[HSE06 on r2SCAN geometries] amorphous InGaZnO4 (cooled at 3 K/ps), In atom (bonded to 5 O; 3.94 Å from the defect) at interstitial H (charge +1; as a hydroxyl; nearest metals Zn at 2.4 Å, Zn at 2.4 Å, In at 2.5 Å, Ga at 2.6 Å and Ga at 2.9 Å) (remark: such values missed their lab check, which had only other elements; a learned potential made the glass; includes a lasting rearrangement of the glass): quadrupole coupling constant C_Q of ¹¹⁵In = -154 MHz
[LAK on r2SCAN geometries] a-In–Ga–Zn–O with cation ratio In:Ga:Zn = 4:1:1, In atom (bonded to 6 O; 2.67 Å from the defect) at an O vacancy (charge +2; the missing O was bonded to 3 In and 1 Zn; nearest metals Zn at 2.1 Å, In at 2.4 Å, In at 2.7 Å, In at 2.8 Å and Ga at 3.2 Å) (remark: such values missed their lab check, which had only other elements; a learned potential made the glass; includes a lasting rearrangement of the glass): quadrupole coupling constant C_Q of ¹¹⁵In = 133 MHz
[LAK on r2SCAN geometries] amorphous indium gallium oxide with an atomic In:Ga ratio of 3:1, In atom (bonded to 5 O; 3.95 Å from the defect) at an O vacancy holding one H (charge +1; as H on metal; the missing O was bonded to 3 In; nearest metals In at 2.0 Å, In at 2.1 Å, In at 2.2 Å, In at 3.7 Å and In at 3.7 Å) (remark: such values missed their lab check, which had only other elements; a learned potential made the glass): quadrupole coupling constant C_Q of ¹¹⁵In = 176 MHz
[HSE06 on r2SCAN geometries] amorphous In-Ga-Zn oxide (In:Ga:Zn = 1:4:1), In atom (bonded to 6 O; 3.81 Å from the defect) at an O vacancy (charge +2; the missing O was bonded to 1 In and 2 Ga; nearest metals Ga at 1.7 Å, Ga at 2.1 Å, In at 2.8 Å, Zn at 3.0 Å and Ga at 3.4 Å) (remark: such values missed their lab check, which had only other elements; a learned potential made the glass): quadrupole coupling constant C_Q of ¹¹⁵In = 258 MHz
[LAK on r2SCAN geometries] a-In–Ga–Zn–O with cation ratio In:Ga:Zn = 3:1:2, In atom (bonded to 6 O; 3.24 Å from the defect) at interstitial H (charge -1; as H on metal; nearest metals Zn at 1.7 Å, Zn at 1.7 Å, In at 3.0 Å, In at 3.2 Å and Ga at 3.3 Å) (remark: such values missed their lab check, which had only other elements; a learned potential made the glass; the structure isn't a minimum in HSE06; usually not the lowest form at this charge; includes a lasting rearrangement of the glass): quadrupole coupling constant C_Q of ¹¹⁵In = -104 MHz
[r²SCAN] amorphous In-Ga-Zn oxide (In:Ga:Zn = 10:1:1), In atom (bonded to 6 O; to 5 O without the defect; 3.45 Å from the defect) at an O vacancy (charge +2; the missing O was bonded to 3 In; nearest metals In at 2.1 Å, In at 2.3 Å, In at 2.5 Å, In at 2.9 Å and In at 3.4 Å) (remark: such values missed their lab check, which had only other elements; a learned potential made the glass): quadrupole coupling constant C_Q of ¹¹⁵In = -331 MHz, electric field gradient asymmetry parameter = 0.80
[LAK on r2SCAN geometries] amorphous indium zinc oxide with an atomic In:Zn ratio of 5:1, In atom (bonded to 5 O; 3.26 Å from the defect) at interstitial H (charge +1; as a hydroxyl; nearest metals Zn at 2.6 Å, In at 2.7 Å, Zn at 2.8 Å, In at 2.9 Å and In at 3.2 Å) (remark: such values missed their lab check, which had only other elements; a learned potential made the glass): quadrupole coupling constant C_Q of ¹¹⁵In = -253 MHz
[HSE06 on r2SCAN geometries] a-In2O3, In atom (bonded to 5 O; 3.94 Å from the defect) at an O vacancy (charge +2; the missing O was bonded to 3 In; nearest metals In at 2.5 Å, In at 2.9 Å, In at 3.2 Å, In at 3.6 Å and In at 3.8 Å) (remark: such values missed their lab check, which had only other elements; a learned potential made the glass; includes a lasting rearrangement of the glass): quadrupole coupling constant C_Q of ¹¹⁵In = 303 MHz
[r²SCAN] a-In–Ga–Zn–O with cation ratio In:Ga:Zn = 2:1:1, In atom (bonded to 5 O; to 6 O without the defect; 2.55 Å from the defect) at an O vacancy (charge 0; the missing O was bonded to 3 In and 1 Zn; nearest metals Zn at 1.7 Å, In at 2.1 Å, In at 2.1 Å, In at 2.6 Å and In at 3.5 Å) (remark: such values missed their lab check, which had only other elements; a learned potential made the glass): quadrupole coupling constant C_Q of ¹¹⁵In = 262 MHz, electric field gradient asymmetry parameter = 0.68
[r²SCAN] amorphous indium gallium oxide with an atomic In:Ga ratio of 2:1, In atom (bonded to 5 O; 3.90 Å from the defect) at interstitial H (charge -1; as H on metal; nearest metals Ga at 1.5 Å, Ga at 2.6 Å, Ga at 2.9 Å, In at 2.9 Å and In at 3.3 Å) (remark: such values missed their lab check, which had only other elements; a learned potential made the glass; usually not the lowest form at this charge; includes a lasting rearrangement of the glass; the sign means little, as η is near 1): quadrupole coupling constant C_Q of ¹¹⁵In = 247 MHz, electric field gradient asymmetry parameter = 0.91
[LAK on r2SCAN geometries] a-In–Ga–Zn–O with cation ratio In:Ga:Zn = 4:2:3, In atom (neighbours O at 2.08, 2.18, 2.27, 2.30, 2.50 and 2.60 Å; H at 1.84 Å; nearest metal Ga at 3.06 Å; 1.84 Å from the defect) at an O vacancy holding one H (charge -1; as H on metal; the missing O was bonded to 2 In and 1 Ga; nearest metals In at 1.9 Å, In at 2.1 Å, Ga at 2.9 Å, In at 3.1 Å and Ga at 3.2 Å) (remark: such values missed their lab check, which had only other elements; a learned potential made the glass; it may ionize in a larger cell; metals trap two of the electrons, and in HSE06 such forms are almost never as stable as charge +1; includes a lasting rearrangement of the glass): quadrupole coupling constant C_Q of ¹¹⁵In = -222 MHz, electric field gradient asymmetry parameter = 0.56
[r²SCAN] a-In–Ga–Zn–O with cation ratio In:Ga:Zn = 5:1:6, In atom (bonded to 6 O at 2.12 to 2.26 Å), quenched, defect-free, sample ID 2 (remark: such values missed their lab check, which had only other elements; a learned potential made the glass): quadrupole coupling constant C_Q of ¹¹⁵In = -111 MHz, electric field gradient asymmetry parameter = 0.66